Simulation summary

- MoF6 on the 0.25 ML hcp-O (2×2) precovered Ru(0001) surface, non-dissociative adsorption, θ = 0.99 nm⁻²: r²SCAN+rVV10 (remark: partly dissociated, with a bond stretched by over 18%) net Bader charge on the adsorbate -0.90 e, work function change on adsorption 1.18 eV
- Mo(N(CH3)2)4 adsorbed on Mo(110) precovered with 11.4 O per nm², surface cell area 1.75 nm²: rev-vdW-DF2 (remark: includes a transfer of charge that depends on the cell, and is probably overstated; an adsorbed state may be short-lived; it may split as it lands; the layer has a lower arrangement that the search missed) net Bader charge on the adsorbate 0.97 e, work function change on adsorption -2.46 eV, highest harmonic wavenumber of the adsorbate 3049 cm-1